Compound	Space group	System	Method	Remark	Highest optical phonon frequency at Γ [1/cm]	measured
KAg₃Li₄S₄	P-43m	-	MACE-MPA-0 (machine-learned potential)	without LO-TO splitting	315	-
NiPtAgAl	P4mm	-	SevenNet-l3i5 (machine-learned potential)	doubtful: it relaxed to a cell whose proportions differ from the given one's by over 8%; without LO-TO splitting	315	-
beta-GaS	-	-1.5% (0001) biaxial strain	PET-MAD-S 1.6+D3(BJ) (machine-learned potential)	without LO-TO splitting	375	unstrained GaS (β, P63/mmc): highest zone-centre phonon 357.6 cm⁻¹ (298 K, A1g mode, Raman)
CsCl-type PdAl	-	-	MEAM (force field)	without LO-TO splitting	258	-
cubic Laves phase LuAl₂	-	-	PET-OMat-S (machine-learned potential)	without LO-TO splitting	411	-
Co₂CrSi	Fm-3m	-	DFT-LDA	without LO-TO splitting	331	-
ordered Sc₀.₅In₀.₅N	P3m1	-	GGA-PBE	without LO-TO splitting	548	-
LaLuAl2O6	R32	-	GGA-PBE	without LO-TO splitting	732	-
GeS	-	sheet, both in-plane lattice constants changed by -2%	MACE-MPA-0 (machine-learned potential)	without LO-TO splitting	300	-
ThPd2Si2	I4/mmm	+0.8% biaxial strain in the (001) plane	r²SCAN	without LO-TO splitting	408	-
SbSe₃	P4/mmm	applied [001]–[100] shear of +5.4%	GGA-PBEsol	without LO-TO splitting	119	-
Ca₂PbSnF₈	P4mm	-	SevenNet-l3i5+D3(BJ) (machine-learned potential)	without LO-TO splitting	442	-